[PBE] trigonal S3SeTaW (space group No. 156), neutral selenium vacancy, 24-atom cell, from the pure elements (remark: doubtful: it includes the strain energy of another functional's geometry): formation energy = 2.74 eV
[SevenNet-0 (machine-learned potential)] orthorhombic As2In4PSb (space group No. 25), neutral antimony vacancy, 32-atom cell, from the pure elements: formation energy = 1.29 eV
[LDA] tetragonal MgNbO6Ta (space group No. 113), neutral magnesium antisite on the tantalum site, 36-atom cell, from the pure elements (remark: doubtful: it includes the strain energy of another functional's geometry): formation energy = 8.69 eV
[SevenNet-0 (machine-learned potential)] trigonal AlAs3In2 (space group No. 156), neutral aluminum vacancy (site 1 of 2), 48-atom cell, from the pure elements: formation energy = 2.43 eV
[LAK] SnSi4Ge5 (space group Cm), neutral Ge vacancy (site 3 of 5), 30-atom cell, from the pure elements (remark: doubtful: it includes the strain energy of another functional's geometry): formation energy = 1.47 eV
[PBE] triclinic CdPb5S5Te (space group No. 1), neutral lead vacancy (site 5 of 5), 24-atom cell, from the pure elements: formation energy = 1.77 eV
[r²SCAN] hexagonal Cl3La (space group No. 176), neutral lanthanum vacancy, 24-atom cell, La-rich: formation energy = 14.18 eV
[r²SCAN] trigonal AlAsGaN (space group No. 156), neutral aluminum antisite on the gallium site, 36-atom cell, from the pure elements: formation energy = -1.23 eV
[PBEsol] ScIrAs (space group P31m), neutral Ir interstitial, 27-atom cell, from the pure elements: formation energy = 3.39 eV
[MACE-MPA-0 (machine-learned potential)] FeCoB2 (space group Pmn21), neutral Co-on-B antisite (site 2 of 2), 32-atom cell, from the pure elements: formation energy = 2.93 eV
[PET-OMat-S (machine-learned potential)] tetragonal Si11Sn (space group No. 115), neutral silicon vacancy (site 6 of 6), 24-atom cell, Sn-rich: formation energy = 3.39 eV
[MACE-MPA-0 (machine-learned potential)] triclinic AsIn5P2Sb2 (space group No. 1), neutral antimony vacancy (site 1 of 2), 30-atom cell, from the pure elements: formation energy = 1.62 eV
[PBE] trigonal GaN6Sc2Y3 (space group No. 156), neutral gallium antisite on the scandium site (site 1 of 2), 36-atom cell, from the pure elements (remark: doubtful: it includes the strain energy of another functional's geometry): formation energy = 4.17 eV
[PBEsol] tetragonal N5ScV4 (space group No. 123), neutral nitrogen vacancy (4-fold site), 30-atom cell, from the pure elements: formation energy = 3.34 eV
[PBEsol] trigonal Al2Ga3InN6 (space group No. 156), neutral aluminum vacancy (site 1 of 2), 36-atom cell, from the pure elements (remark: doubtful): formation energy = 9.04 eV
[r²SCAN] tetragonal CHfN2Ti2 (space group No. 139), neutral titanium antisite on the hafnium site, 30-atom cell, from the pure elements: formation energy = -0.31 eV
[r²SCAN] Hf2S6Sn, neutral hafnium vacancy in a sheet, 27-atom cell, from the pure elements (remark: doubtful: it includes the strain energy of another functional's geometry): formation energy = 7.93 eV
[PBEsol] trigonal GaN6Sc5 (space group No. 164), neutral fluorine in an interstitial position, 48-atom cell, from the pure elements: formation energy = -0.95 eV
[BLYP] orthorhombic Hf3N8Zr3 (space group No. 44), neutral zirconium vacancy (6-fold site), 28-atom cell, from the pure elements (remark: doubtful: it includes the strain energy of another functional's geometry): formation energy = 10.37 eV
[PBEsol] monoclinic Al2C3Zr5 (space group No. 12), neutral carbon vacancy (site 1 of 2), 30-atom cell, from the pure elements: formation energy = 2.61 eV
[PET-OMat-S (machine-learned potential)] WGe2 (space group I4/mmm), neutral Ge vacancy, 27-atom cell, W-rich: formation energy = 1.43 eV
[PBE] tetragonal InPd2Sb (space group No. 123), neutral antimony vacancy, 32-atom cell, from the pure elements (remark: doubtful: it includes the strain energy of another functional's geometry): formation energy = -0.24 eV
[AM05] tetragonal Al8CuMo2Ni (space group No. 123), neutral copper antisite on the molybdenum site (next to 8 Al and 2 Cu), 24-atom cell, from the pure elements (remark: doubtful: it includes the strain energy of another functional's geometry): formation energy = 1.91 eV
[rVV10] monoclinic Mo2SSeTe2 (space group No. 8), neutral sulfur vacancy (site 2 of 2), 24-atom cell, from the pure elements: formation energy = 3.35 eV
[SevenNet-0 (machine-learned potential)] cubic HfO3Sr, neutral hafnium vacancy, 40-atom cell, from the pure elements: formation energy = 16.55 eV
[r²SCAN] hexagonal BiO2SSc (space group No. 187), neutral scandium antisite on the bismuth site, 30-atom cell, from the pure elements: formation energy = -5.99 eV
[PBE] rhombohedral CdO6Sn2Zn (space group No. 146), neutral oxygen vacancy (4-fold site), 40-atom cell, from the pure elements (remark: doubtful: it includes the strain energy of another functional's geometry): formation energy = 2.93 eV
[PBE] triclinic Ge8Si7Sn (space group No. 1), neutral silicon vacancy (site 1 of 7), 32-atom cell, from the pure elements (remark: doubtful): formation energy = 2.19 eV
[PBE] triclinic S3SeSn6Te2 (space group No. 2), neutral sulfur self-interstitial, 24-atom cell, from the pure elements (remark: doubtful: it includes the strain energy of another functional's geometry): formation energy = 2.36 eV
[LDA] trigonal SSe3W2 (space group No. 156), neutral selenium antisite on the sulfur site, 24-atom cell, from the pure elements (remark: doubtful: it includes the strain energy of another functional's geometry): formation energy = 0.74 eV
[SevenNet-0 (machine-learned potential)] tetragonal BiH6In (space group No. 123), neutral lithium in an interstitial position, 32-atom cell, from the pure elements: formation energy = -1.69 eV
[SevenNet-l3i5 (machine-learned potential)] GaAl5AsP5 (space group Pmm2), neutral P-on-Al antisite (next to 1 As and 3 P), 24-atom cell, from the pure elements: formation energy = 2.24 eV